formula; theory; result
P4/nmm BiOF(001) on R-3m NaHF2(01-12); r2SCAN+rVV10; "work of separation 0.34 J/m²; shortest distance across 2.31 Å; interface dipole 0.04 eV"
Ir(111) on N-ended Ta2N(0001) (ε-Fe2N structure); r2SCAN+rVV10; spacing 1.64 Å